DFT results

Hf(NH₂)I₃ on Hf/N-terminated HfN(100) by rev-vdW-DF2 => shortest bond from adsorbate Hf to surface N 2.13 Å, shortest bond from adsorbate Hf to surface Hf 3.14 Å, shortest bond from adsorbate I to surface Hf 2.98 Å, shortest bond from adsorbate N to surface Hf 2.27 Å, longest Hf-I bond length within the adsorbate 2.91 Å, Hf-N bond length within the adsorbate 2.19 Å